amorphous Ga-Zn oxide (Ga:Zn = 2:1), O atom (bonded to 2 Ga and 1 Zn; 3.80 Å from the defect) at an O vacancy (charge +2; the missing O was bonded to 3 Ga; nearest metals Ga at 2.2 Å, Ga at 2.2 Å, Ga at 2.8 Å, Ga at 3.3 Å and Zn at 3.4 Å) by HSE06 on r2SCAN geometries (remark: such values missed their lab check; a learned potential made the glass; includes a lasting rearrangement of the glass; the sign means little, as η is near 1) => ¹⁷O quadrupole coupling C_Q (eQV_zz/h) 4.55 MHz